Calculated properties

W at the symmetric tilt GB in hcp Ru with boundary plane (11-24) and tilt axis [1-100], with 1.55 solute atoms per square nanometre | RPBE (remark: the same calculation in r2SCAN missed its lab check) | segregation energy at the most stable site, relative to the most stable site in bulk Ru (negative = bound) -0.08 eV
InGaZnO4 quenched into the amorphous state at 3 K ps⁻¹, O atom (neighbours Ga at 1.82 Å (which has 3 O), Ga at 1.89 Å (4 O), Zn at 2.18 Å (4 O); 2.22 Å from the defect) at an O vacancy holding one H (charge 0; as H on metal; the missing O was bonded to 1 In, 1 Ga and 1 Zn; nearest metals Zn at 1.7 Å, In at 2.0 Å, Ga at 2.4 Å, Ga at 3.4 Å and Ga at 3.6 Å) | LAK on r2SCAN geometries (remark: not checked against measurements; a learned potential made the glass; this form is never the stable one in HSE06) | A_iso(¹⁷O) -38.4 MHz | smallest-magnitude principal value of the ¹⁷O hyperfine tensor -22.9 MHz | intermediate-magnitude principal value of the ¹⁷O hyperfine tensor -23.4 MHz | largest-magnitude principal component of the oxygen-17 hyperfine interaction -68.9 MHz
beta-Ga2O3 [C2/m], vacancy of Ga, charge -1, spin 1, on the Ga site with 4 O at a mean 1.84 Å, about C2h symmetry, nucleus: Ga with 4 O at 1.82 to 1.88 Å, 3.24 Å from the atom with the most spin, mean of 4 alike | HSE06 hybrid DFT | ⁶⁹Ga nuclear quadrupole coupling eQV_zz/h 15.5 MHz | η_EFG 0.59 | ∫(ρ↑ − ρ↓) dV over the atom's Voronoi cell -0.001 electrons
aqueous reaction H2O2 + H16Si10 (SMILES [SiH2]1[SiH]2[SiH2][SiH]3[SiH2][SiH]1[SiH2][SiH]([SiH2]2)[SiH2]3) → H2O + H16OSi10 (SMILES O[SiH]1[SiH]2[SiH2][SiH]3[SiH2][SiH]([SiH2]2)[SiH2][SiH]1[SiH2]3), in pure water, 1 M undissociated molecules, continuum solvation only | LC-ωPBE-D3(BJ)/SMD//B3LYP-D4 (remark: checked against only a few measurements) | ΔG at 25 °C -402.0 kJ/mol
beta-silicon nitride [P63/m], manganese incorporated on the silicon sublattice, M_tot = 2 μ_B at q = +1, M_tot = 3 μ_B at q = 0 | r2SCAN meta-GGA (remark: such energies were too low in their lab check) | vertical PL energy, conduction band electron captured by the defect at q = +1 3.74 eV | vertical photoionization energy for hole emission from charge state +1 1.24 eV
Br on Se's site in free-standing monolayer InSe | rev-vdW-DF2 | favoured charge state q for EF in the middle of the gap 1 e
a-SiO2 with a surface OH coverage of 4.1 per nm², reaction O-H* + IMe → O* and (IMe·H)* (IMe = 1,3-dimethylimidazol-2-ylidene), surface cell area 1.45 nm² | ωB97M-V//r2SCAN+rVV10 with a CCSD(T) cluster correction (remark: not checked against measurements; one patch of a glass that a learned potential made; the reference surface relaxed to a lower form; the slab has a lower form) | reaction energy to the adsorbed products, relative to the separated reactants -2.01 eV
OH⁻-mediated Si–O bond scission in the SiO2 model cluster Si(OH)3-OSi(OH)3 in water, 1 further explicit water, etchant at 1 mol/L, associative path | ωB97M-V/SMD//B3LYP-D4 (remark: this method missed its lab check; with so few waters the separated reactants lie too high, so the etchant seems too reactive) | ΔG‡ at 25 °C (maximum rise in G from the reactants or any prior minimum) 51.6 kJ/mol | base-10 logarithm of the per-bond Eyring rate in s⁻¹ at 25 °C and an etchant concentration of 1 mol L⁻¹ 3.7
layer of OH adsorbed on the silicon-terminated (021) face of C49-TiSi2 (indexed with a < c < b), supercell area of 1.36 nm² | r2SCAN+rVV10//rev-vdW-DF2 (remark: not checked against measurements; the surface itself rearranges; lies above a mixture of thinner and denser layers in rev-vdW-DF2) | adlayer formation energy per adsorbate at 14.7/nm², with gaseous H2O and H2 as reference states -1.18 eV
a-HfO2 with a surface OH coverage of 6.7 per nm², inhibitor layer of butyl(dimethylamino)dimethylsilane (bound by SiMe2(nBu)(NMe2) + H* → SiC6H15* + C2H7N), surface cell area 1.19 nm² | optB88-vdW//r2SCAN+rVV10 (remark: r2SCAN+rVV10 missed its lab check on layers' densities and losses; one patch of a glass that a learned potential made) | number of molecules per unit area at saturation (until sites run out or further molecules gain over 0.7 eV less than the first) 2.5 molecules per nm²
F occupying the oxygen site in amorphous 2:1:2 In-Ga-Zn oxide, O site originally coordinated by Ga (1.90 Å) and three Zn (2.05, 2.05, 2.05 Å), EF at the CBM, referenced to ½F2 and ½O2 | HSE06 (relaxed in HSE06) (remark: a learned potential made the glass; not checked against measurements; one site in one model) | formation energy at charge +1 -1.01 eV
Ga-substitutional Bi in freestanding ML GaSe | dielectric-dependent range-separated hybrid r2SCAN | favoured charge state q for EF in the middle of the gap 0.00 e | most positive thermodynamically stable charge 2 e | smallest stable q (signed) -2 e
gas-phase dissociation GeMe2Br2⁺ → GeMe2Br⁺ + Br | ωB97M-V//ωB97X-D3(BJ) (remark: not checked against measurements) | dissociation energy (T = 0 K) 0.88 eV
dissociative electron attachment to gas-phase Ga(SiCl3)Cl2 yielding Cl⁻ and Ga(SiCl3)Cl | ωB97M-V//ωB97X-D3(BJ) (remark: not checked against measurements) | thermodynamic energy threshold E_thr at 0 K 0.60 eV
a-In-Zn-O (cation ratio In:Zn = 5:1), O atom (bonded to 4 In; 2.79 Å from the defect) at interstitial H (charge +1; as a hydroxyl; nearest metals In at 2.5 Å, In at 2.6 Å, In at 2.7 Å, In at 2.9 Å and In at 3.0 Å) | LAK on r2SCAN geometries (remark: such values missed their lab check; a learned potential made the glass; the sign means little, as η is near 1) | ¹⁷O quadrupole coupling constant (C_Q) 1.58 MHz
Sn-doped In2O3 (Ia-3, 6.25% of In sites substituted, 1.9×10²¹ cm⁻³), periodic neutral impurity centers of point group -3, first coordination shell of 6 O, pristine r2SCAN lattice vectors, non-SOC calculation | HSE06 on r2SCAN geometries (remark: not checked against measurements; another form is close in energy, and other methods may prefer it) | penetration of the Fermi level into the rigid conduction band of the undoped host filled with as many electrons 1.708 eV | rigid-band DOS at EF of the host at the same n-type carrier concentration 2.3e+21 per eV per cm³
intermediate in the aqueous cleavage of the Si-N bond of Si(NHSiH3)2(OH)-NHSiH3 (a cluster model of silicon nitride) by HF2⁻ with NH4⁺, 3 further explicit waters, etchant at 1 mol/L, its parts already together, associative path; at this point: adduct | ωB97M-V/SMD//B3LYP-D4 | Si-N WBO (bond to leaving group) 0.43 | partial charge on the central Si from IAO population analysis 1.78 e | IAO charge on the leaving N -0.95 e | Si-F Wiberg bond order (new bond) 0.46
LaPd intermetallic [Cmcm], r2SCAN-relaxed structure, a < c < b | r2SCAN meta-GGA | ballistic-limit conductance per cross-sectional area, current crossing the (001) plane 0.724 ×10¹⁵ S/m² | ballistic-limit conductance per cross-sectional area, current crossing the (100) plane 0.551 ×10¹⁵ S/m² | ballistic-limit conductance per cross-sectional area, current crossing the (010) plane 0.504 ×10¹⁵ S/m² | ballistic-limit conductance per cross-sectional area, current crossing the (110) plane 0.563 ×10¹⁵ S/m² | ballistic-limit conductance per cross-sectional area, current crossing the (101) plane 0.674 ×10¹⁵ S/m² | ballistic-limit conductance per cross-sectional area, current crossing the (011) plane 0.690 ×10¹⁵ S/m²
(3-aminopropyl)triethoxysilane adsorbed on amorphous Al2O3 with 7.2 OH per nm², adsorbed without dissociation, 0.45/nm² | r2SCAN+rVV10 (remark: not checked against measurements; one small patch, and a learned potential made the glass; the surface is metastable, as it has a lower form) | adsorption energy (negative if bound) -2.34 eV
180° domain boundary on (10-10) in wurtzite SiC, zigzag polarity-inversion boundary (IDB*), +2% strain along both axes perpendicular to the polar axis | r2SCAN+rVV10 (remark: not checked against measurements; small changes of the gap are unreliable) | calculated E_gap (of a single domain, on the supercell's k-mesh) 2.80 eV | calculated E_gap (with the walls, on the supercell's k-mesh) 2.72 eV | valence band edge relative to the single-domain value 0.11 eV | conduction-band edge shift relative to a single domain 0.03 eV
ordered Hf0.5Zr0.5O2 [Pc], oxygen self-interstitial, polar orthorhombic, layer-by-layer Hf/Zr ordering on (001), defect charge +1, total spin 1/2, defect point group ≈ C1 | DD-PBE0 on HSE06 geometries (remark: this charge is never the stable one) | total hafnium spin population -0.01 electrons | total oxygen spin population 1.01 electrons | total zirconium spin population -0.01 electrons
rhombohedral YOF [R-3m], Si on F's site | r2SCAN with HSE06 band edges (remark: an unsure finite-size correction; the carriers may be the host's own; a charge may not be stable; the host's gap may be too narrow; the carriers probably lie mostly on the host's atoms) | (−3/−4) charge transition level above the VBM 6.23 eV | (−3/−4) charge transition level below the CBM 0.41 eV
vanadium disilicide [P6222], jump of one host Si atom into a neighboring Si vacancy, jump distance 2.47 Å, fractional displacement (0.33, 0.16, 0.33) | GGA-PBEsol (remark: not checked against measurements) | energy barrier Eb 0.74 eV
fluorinated wurtzite ZnO(10-10), with 11.9 F per nm², ligand transfer F* + Ga(CH3)3 → CH3* + GaF(CH3)2, which hands CH3 to a top Zn atom (originally bonded to 4 F and 1 O), 1.34 nm² cell | rev-vdW-DF2//r2SCAN+rVV10 (remark: not checked against measurements; the surface is metastable, as it has a lower form) | initial-state adsorption energy E_ads (negative values indicate binding) -0.61 eV | ΔE (separated reactants → separated products) 0.14 eV | reaction energy before product desorption, relative to the separated reactants -1.01 eV | energy of the desorbed gaseous product relative to its adsorbed state 1.15 eV | energy of reaction from isolated reactants to desorbed products, with the surface in its most stable structure found -0.09 eV
gas-phase reaction WOF4 → WOF3 + F | r2SCAN-D4//PBE0-D3(BJ) | reaction enthalpy at 298 K 553.6 kJ/mol
a-In–Ga–Zn–O with cation ratio In:Ga:Zn = 4:1:1, O atom (neighbours Ga at 1.86 Å (which has 4 O), Zn at 2.12 Å (4 O), In at 2.16 Å (5 O), Zn at 2.18 Å (4 O); 2.54 Å from the defect) at an O vacancy (charge +2; the missing O was bonded to 1 In, 1 Ga and 2 Zn; nearest metals In at 2.3 Å, Zn at 2.4 Å, Zn at 2.5 Å, Ga at 3.1 Å and Zn at 3.2 Å) | r2SCAN meta-GGA (remark: not checked against measurements; a learned potential made the glass; includes a lasting rearrangement of the glass; without the cell's charged background, about 0.2 eV higher per unit of positive charge; with the core hole its sign may differ) | ΔEB(O 1s, initial state) with respect to the pristine-film O average 0.84 eV | initial-state contribution to the O 1s binding energy shift, referenced to the same atom with no defect present 1.10 eV
H2 on Ir(111) with 3.9 preadsorbed C atoms per nm², supercell area of 1.03 nm² | rev-vdW-DF2 (remark: this method missed its lab check on clean surfaces; an adsorbed state may be short-lived; only a state on top of the layer, and a chemisorbed one may have been missed) | adsorption energy E_ads (negative = bound) -0.04 eV
CuInP2S6 single layer adopting the CuInP2S6-type lattice, biaxially strained by -2%, optimized starting from a polar structure, up-polarized | r2SCAN+rVV10 (remark: this method missed its lab check) | height of the mobile cation above the layer's middle 1.365 Å
Hf5GaSn3 intermetallic [P63/mcm], r²SCAN geometry | HSE06 hybrid DFT | ρ₀λ product along a (constant mean free path approximation) 29.5 ×10⁻¹⁶ Ω m² | resistivity–mean free path product for transport along c, constant-λ approximation 13.0 ×10⁻¹⁶ Ω m² | resistivity-mean free path product ρλ in the constant-λ approximation (from the orientationally averaged conductivity) 20.7 ×10⁻¹⁶ Ω m²
ion-pair production in the gas phase (e + VO(NH2)3 → V(NH2)3⁺ + O⁻ + e) | CCSD(T)//ωB97X-D3(BJ) (remark: not checked against measurements; some of this molecule's thresholds have a large triples correction) | thermodynamic energy threshold E_thr at 0 K 12.12 eV
bond-breaking step N2H4* → NH2NH* + hydrogen adatom on rhodium (111) with a preadsorbed CH2CHCH2 density of 2.0 nm⁻², supercell area of 1.01 nm² | harmonic transition-state theory on RPBE//rev-vdW-DF2 (remark: any barrier to entering the layer is left out) | log10(sr) at 300 °C, with sr the reactive sticking coefficient without blocking by the layer -7.9
SiMe3Cl adsorbed on a free monolayer of WSe2, adsorbed without dissociation, 0.66/nm² | rev-vdW-DF2//r2SCAN+rVV10 (remark: not checked against measurements) | adsorption energy (negative if bound) -0.36 eV